DFT results

SCAN gives CsSi (space group No. 142) a computed least direct gap of 1.49 eV.
HSE predicts that Al2WO5 (space group No. 2) has a computed least direct gap of 2.28 eV and a density of 6.03 g/cm³.
r²SCAN predicts that VAsO5 (space group No. 5) has a computed least direct gap of 2.39 eV.
HSE gives Cs5Ge2TeS6 (space group No. 2) a computed least direct gap of 2.14 eV and a computed band gap with spin-orbit coupling of 1.99 eV.
HSE gives Cs2HgO2 (space group No. 139) a computed least direct gap of 3.64 eV and a computed band gap with spin-orbit coupling of 3.49 eV.
HSE06+D3 predicts that GeSb2Se5 (space group No. 14) has a computed least direct gap of 0.70 eV and a density of 5.51 g/cm³.
HSE predicts that ZrS3 (space group P21/m) has a computed least direct gap of 2.06 eV. In experiments on ZrS3 (P21/m), the smallest direct gap is 2.57 eV (ZrSe3 type, single crystal, E perpendicular to b, optical absorption).
r²SCAN gives Zn3MoO5 (space group No. 143) a computed least direct gap of 0.97 eV.